Computed values

We ran r2SCAN+D3(BJ) on S-site I (I_S) (site 1 of 3) in In2Ga2S3Te (P3m1) (1 in 12) (remark: doubtful) and found that its substitution energy E_sub is 1.43 eV.
When MnFeTi3O8 (Cm) is calculated with GGA-PBEsol (remark: not the ground state), the E_form is -2.49 eV atom⁻¹.
When Al-site Cr (Cr_Al) in Ta2AlC MAX phase (P63/mmc) (1 in 8) is calculated with r²SCAN (remark: doubtful), the substitution energy E_sub is 1.47 eV.
When the (11-20) face of Ca2NCl (calcium nitride chloride) (P63/mmc) (5.4 Å film) is calculated with r2SCAN+D3(BJ) (remark: doubtful: the result may owe much to the strain of another method's geometry), the theoretical E_g (direct) is 1.218 eV.